Computed values

Ag(100)|MgO|MgO|NiO at −0.4% strain was studied in PBE+U, where its Φ equals 3.63 eV, its energy of ordering equals 64.8 meV, its in-plane stress of the film equals -2.37 N/m and its work of separation per unit area equals 0.377 J m⁻².
NiO/NiO/Ag(100) was studied in VASP (PBE+U), where its Φ equals 3.50 eV, its energy of ordering equals 44.3 meV and its work of separation per unit area equals 0.435 J m⁻².
the Ag(100)/ZnO/MnO heterostructure at −1.2% strain was studied in VASP (PBE+U), where its Φ equals 4.48 eV, its energy of ordering equals -141 meV, its in-plane stress of the film equals -3.58 N/m and its work of separation per unit area equals 1.08 J m⁻².
NiO/MgO/ZnO/Ag(100) under 0.7% tensile strain was studied in VASP (PBE+U), where its Φ equals 3.97 eV, its energy of ordering equals 44.9 meV and its work of separation per unit area equals 0.349 J m⁻².
Pd(100)|NiO|NiO|MgO at +1.4% strain was studied in VASP (PBE+U), where its Φ equals 3.27 eV, its energy of ordering equals 63.3 meV and its work of separation per unit area equals 0.811 J m⁻².
MgO/NiO/MgO/Au(100) at −2% strain was studied in our DFT code (r2SCAN), where its Φ equals 3.46 eV, its energy of ordering equals 146 meV, its in-plane stress of the film equals -3.71 N/m and its work of separation per unit area equals 0.617 J m⁻².